DFT results

Experimentally, Hf (hcp, P63/mmc) has a shear modulus of 56 GPa (polycrystal, 298 K) and a Young's modulus of 138 GPa.
Task: estimate the PET-OMat-S (machine-learned potential) result for cubic hafnium in Fm-3m.
Answer: Voigt–Reuss–Hill shear modulus 39.27 GPa, Hill-averaged Young's modulus 102.7 GPa, elastic stiffness coefficient c<sub>11</sub> 115.9 GPa, elastic stiffness coefficient c<sub>12</sub> 75.04 GPa and elastic stiffness coefficient c<sub>44</sub> 60.73 GPa

Q: What does SevenNet-0 (machine-learned potential) give for monoclinic lanthanum yttrium copper oxide (LaYCu<sub>2</sub>O<sub>4</sub>) in C2/m?
A: The Voigt–Reuss–Hill shear modulus is 25.58 GPa, the Hill-averaged Young's modulus is 70.92 GPa, the ν<sub>VRH</sub> is 0.386, the speed of sound (longitudinal, polycrystalline) is 5.198 km s⁻¹, the polycrystalline transverse sound velocity is 2.238 km s⁻¹ and the Θ<sub>D</sub> (elastic) is 292.6 K.

Q: What does SevenNet-l3i5+D3(BJ) (machine-learned potential) give for In2S3 in R-3m (on the lattice of Sb2S3)?
A: The Voigt–Reuss–Hill shear modulus is 14.55 GPa, the Hill-averaged Young's modulus is 37.64 GPa, the elastic stiffness coefficient c<sub>11</sub> is 84.96 GPa, the elastic stiffness coefficient c<sub>12</sub> is 40.64 GPa, the elastic stiffness coefficient c<sub>13</sub> is 10.62 GPa and the elastic stiffness coefficient c<sub>33</sub> is 29.84 GPa.

Task: estimate the PET-MAD-S 1.6 (machine-learned potential) result for monoclinic cadmium zinc telluride (Cd<sub>5</sub>Zn<sub>3</sub>Te<sub>8</sub>) in Cm.
Answer: Voigt–Reuss–Hill shear modulus 16.19 GPa, Hill-averaged Young's modulus 42.89 GPa, ν<sub>VRH</sub> 0.325, speed of sound (longitudinal, polycrystalline) 3.315 km s⁻¹, polycrystalline transverse sound velocity 1.689 km s⁻¹ and Θ<sub>D</sub> (elastic) 176.5 K

Experimentally, SnSe (Pnma) has a shear modulus of 16 GPa (α), a Young's modulus of 39 GPa (α) and a Poisson's ratio of 0.22 (α).
Task: estimate the LDA result for orthorhombic tin monoselenide in Pnma.
Answer: Voigt–Reuss–Hill shear modulus 23.06 GPa, Hill-averaged Young's modulus 57.82 GPa and ν<sub>VRH</sub> 0.254

When CdS (P63mc) is measured, the shear modulus is 15 GPa and the Young's modulus is 45 GPa.
Q: What does revPBE+D3(BJ) give for zinc-blende cadmium sulphide in F-43m?
A: The Voigt–Reuss–Hill shear modulus is 13.74 GPa, the Hill-averaged Young's modulus is 38.29 GPa, the elastic stiffness coefficient c<sub>11</sub> is 69.03 GPa, the elastic stiffness coefficient c<sub>12</sub> is 55.17 GPa and the elastic stiffness coefficient c<sub>44</sub> is 21.68 GPa.

Q: What does PET-OMAD-S (machine-learned potential) give for trigonal HfMoCP in P3m1?
A: The Voigt–Reuss–Hill shear modulus is 119.9 GPa, the Hill-averaged Young's modulus is 302.5 GPa, the elastic stiffness coefficient c<sub>11</sub> is 323.6 GPa, the elastic stiffness coefficient c<sub>12</sub> is 112.9 GPa, the elastic stiffness coefficient c<sub>13</sub> is 156.6 GPa and the elastic stiffness coefficient c<sub>33</sub> is 445.4 GPa.

Q: What does MACE-MPA-0 (machine-learned potential) give for monoclinic gold chromium manganese oxide (AuCr<sub>2</sub>MnO<sub>4</sub>) in C2/m?
A: The Voigt–Reuss–Hill shear modulus is 39.61 GPa and the Hill-averaged Young's modulus is 107.5 GPa.